Computed values

## oxygen vacancy in amorphous InGaZnO4 (cooling rate 270 K/ps), E_F − E_CBM = 0, Δμ = 0 with respect to ½O2
DD-PBE0 results
remark: a learned potential made the glass; not checked against measurements
site-to-site variation (standard deviation) of ΔH_f for the defect with charge +2: 0.74 eV